indium monobromide (Cmcm, No. 63), neutral Li_i, supercell of 24 atoms, under bromine-rich conditions; PET-OMat-S (machine-learned potential); formation energy E_f: -0.71 eV
TaCo4Cu (F-43m), neutral Co vacancy, 24-atom cell, from the pure elements; HSE06 (remark: doubtful: it includes the strain energy of another functional's geometry); formation energy E_f: 0.42 eV